DFT (r2SCAN) run on wurtzite MgTe, +4.5% shear strain between [11-20] and [0001] finished: average nearest-neighbor distance ⟨d_NN⟩ = 2.791 Å, d_min(Te–first shell) = 2.791 Å, distance from Te to its farthest first-shell neighbor = 2.806 Å
PET-MAD-S 1.6 (machine-learned potential) run on lanthanum hafnium oxide La2HfO5 (space group Cmcm) finished: atomic volume = 17.5 A^3/atom
DFT (PBEsol) run on Ga3Bi3Te4Se2 (space group P-1) finished: formation energy per atom = -0.23 eV atom⁻¹
DFT (r2SCAN) run on gallium tantalum bismuth oxide Ga2TaBiO8 (space group Cmmm) (remark: doubtful) finished: ⟨ε_∞⟩ = 5.541, n_∞ (orientational average) = 2.354
DFT (r2SCAN) run on Sc-Zr-In compound Sc2ZrIn (space group P4/mmm) (remark: without LO-TO splitting) finished: highest-frequency Γ mode without LO–TO splitting = 212 cm-1
LDA (VWN) run on Ca-Mg-Cu compound Ca3MgCu2 (space group P4/mmm), -0.5% biaxial strain in the (100) plane finished: mean density of states in a window of roughly ±0.2 eV centred on E_F = 0.840 states/eV per atom
r2SCAN+SOC run on ZnY3N (space group Pmmm) finished: formation energy per atom = -0.82 eV atom⁻¹
r2SCAN+D3(BJ) run on GeSn2S6 (space group R-3) finished: formation energy per atom = -0.51 eV atom⁻¹
PET-OMAD-S (machine-learned potential) run on lithium scandium telluride LiScTe2 (space group P-3m1) finished: atomic volume = 24.6 A^3/atom
DFT (PBEsol) run on zirconium titanium vanadium nitride ZrTiV2N2 (space group Pm) finished: atomic volume = 11.9 A^3/atom
hybrid DFT (HSE06) run on magnesium zinc selenide MgZn2Se3 (space group Cm) finished: m_e* = 0.15 m₀
r2SCAN+rVV10 run on lithium molybdenum bromide Li2MoBr6 (space group R-3) (remark: without LO-TO splitting) finished: highest-frequency Γ mode without LO–TO splitting = 285 cm-1